compound & symmetry & system & theory & result \\
\hline
orthorhombic NiPdPtFe & No. 47 & uniaxial [001] strain of +1% & PBE & maximum first-shell bond length around palladium 2.737 Å; average Poisson strain -0.347 % \\
orthorhombic PdPt3Si2 & No. 38 & (010) in-plane biaxial strain of -1% & PBEsol & maximum first-shell bond length around palladium 2.856 Å; relative change in the (010) interplanar spacing 1.433 % \\
orthorhombic PdPtGe2 & No. 31 & uniaxial [100] strain of -1% & PBE & maximum first-shell bond length around palladium 3.024 Å; average Poisson strain 0.368 % \\
monoclinic Ni2PdPtSi4 & No. 6 & (001) in-plane biaxial strain of -2% & PBE & maximum first-shell bond length around palladium 2.843 Å; relative change in the (001) interplanar spacing 2.179 % \\
orthorhombic ordered PdGe0.5Si0.5 & No. 26 & uniaxial [001] strain of -1% & PBEsol & maximum first-shell bond length around palladium 2.915 Å; average Poisson strain 0.334 % \\
orthorhombic PdPtSi2 & No. 31 & uniaxial [100] strain of -3% & LDA & maximum first-shell bond length around palladium 2.893 Å; average Poisson strain 1.133 % \\
HfPdSe4 & P2/m & -1.5% biaxial strain in the (100) plane & rev-vdW-DF2 & maximum first-shell bond length around palladium 2.610 Å; relative change in the (100) interplanar spacing 1.865 % \\
orthorhombic ordered Pd2Ge0.75Si0.25 & No. 25 & - & r2SCAN & maximum first-shell bond length around palladium 2.919 Å \\
monoclinic AgAu3Pd4 & No. 12 & (100) in-plane biaxial strain of +1.5% & PBE & maximum first-shell bond length around palladium 2.900 Å; relative change in the (100) interplanar spacing -1.884 % \\
PdNiGeSi & Pmn21 & +1% biaxial strain in the (100) plane & PBE & maximum first-shell bond length around palladium 2.846 Å; relative change in the (100) interplanar spacing -1.677 % \\